Calculated properties

rev-vdW-DF2 predicts that SiH3SiH2* → SiH3* + SiH2* on Ru(10-15) (remark: not checked against measurements; an adsorbate has partly split) has a ΔE_rxn (species adsorbed separately) of -0.57 eV.

one-shot HSE06 on r2SCAN+rVV10 orbitals and geometries predicts that a vacuum-separated Hf0.5Zr0.5O2 (001) slab containing 5 cation layers and constructed from the monoclinic structure (space group P21/c) (alternating Hf and Zr planes, bare surfaces) (remark: not checked against measurements; the k-mesh can miss a band edge) has an ionisation energy on the higher-vacuum-level side of 8.09 eV, a surface ionization potential on the side where the vacuum level lies lower of 8.03 eV, an EA (higher-vacuum-level surface) of 2.96 eV, an electron affinity χ at the face with the lower vacuum level of 2.90 eV and a calculated band-gap energy (counting any surface states) of 5.1 eV.

RPBE on r2SCAN geometries gives Ta-site Ru in amorphous Cu50Ta50 (mean across local environments, one per site) (remark: the same calculation in r2SCAN missed its lab check; a learned potential made the glass; only 2 sites gave a value; sites were chosen for an easy hop of the host's atom) an Ea(vacancy hop) − Ea(Ta self-hop), from barrier difference minus vacancy binding of 0.85 eV.

optB88-vdW//rev-vdW-DF2 predicts that Al(CH3CH(CH2)CH3)(acac)* dissociation into Al(acac)* and CH3CH(CH2)CH3* on Al/Sc-terminated Al3Sc(111) (acac: acetylacetonate) (remark: this method puts whole depositions too far uphill) has a ΔE_rxn (species adsorbed separately) of 0.62 eV.

r2SCAN ΔSCF predicts that the arsenic-magnesium pair (As_Si–Mg_Si) in α-quartz silica (charge -1, atom: Mg with 4 O at 1.86 to 1.99 Å, part of the defect) (remark: such values missed their lab check, which had only other elements; the frozen core may make Mg's shifts 10 to 20% too large) has a Mg 2p BE shift referenced to the magnesium-on-silicon defect with charge -2 of 1.28 eV, an initial-state Mg 2p binding-energy shift with respect to the Mg_Si defect with charge -2 of 1.29 eV and a final-state contribution to the Mg 2p core-level shift relative to Mg on the Si site in charge state -2 of -0.01 eV.

r2SCAN-D4//ωB97X-D3(BJ) predicts that the gas-phase dissociative ionization e⁻ + SnCp → Sn⁺ + Cp + 2 e⁻ (remark: not checked against measurements) has a thermochemical threshold at 0 K of 9.60 eV.

optB88-vdW//rev-vdW-DF2 predicts that an overlayer of NH2 on the N-terminated (10-11) surface of ε-TaN (lateral cell area: 1.12 nm²) (remark: not checked against measurements; the surface itself rearranges; at best metastable in rev-vdW-DF2; a forced packing, past saturation) has an E_form per adsorbate (mean, 12.5 nm⁻², reference states NH3(g), H2(g)) of -0.68 eV.

PBE0-D3(BJ)/SMD//B3LYP-D4 predicts that the aqueous cleavage of the Si-Si bond of Si(SiH3)(OH)2-SiH3 (a cluster model of silicon) by OH⁻ (3 further explicit waters, etchant at 1 mol/L, associative path) (remark: this method missed its lab check) has a ΔG‡(25 °C, largest rise from reactants or any earlier minimum) of 53.4 kJ mol⁻¹ and a decadic logarithm of the Eyring–Polanyi rate per bond in s⁻¹ at 25 °C with etchant at 1 mol dm⁻³ of 3.4.